Computed values

* triclinic NaLiMnI3Br (space group P1, triclinic): r²SCAN bulk modulus B 8 GPa
* trigonal AlIn5Sb6 (space group P31m, trigonal): PBEsol bulk modulus B 43 GPa
* trigonal BaLaAu2Sn2 (space group P-3m1, trigonal): PBEsol bulk modulus B 56 GPa
* Zr2Pt2AlBi (space group I-42d): PET-OMat-S+D3(BJ) (machine-learned potential) bulk modulus B 140 GPa
* monoclinic InGa3Al2P6 (space group C2, monoclinic): PBEsol bulk modulus B 82 GPa
* RuAl12 (space group Im-3): PET-OMat-S (machine-learned potential) bulk modulus B 90 GPa
* LuMnRuSi2 (space group I-4m2): r²SCAN bulk modulus B 151 GPa
* cubic MgZnSc4Se8 (space group F-43m, cubic): PBEsol bulk modulus B 65 GPa
* cubic YNp3H8 (space group Pm-3m, cubic): PBEsol bulk modulus B 84 GPa
* monoclinic Ti9Al4Ga2 (space group Cm, monoclinic): PET-OMat-S (machine-learned potential) bulk modulus B 113 GPa
* monoclinic Mg3ZnCd2Se3Te3 (space group Cm, monoclinic): PET-MAD-S 1.6 (machine-learned potential) bulk modulus B 44 GPa
* monoclinic B4PAs2Sb (space group Cm, monoclinic): PET-MAD-S 1.6 (machine-learned potential) bulk modulus B 134 GPa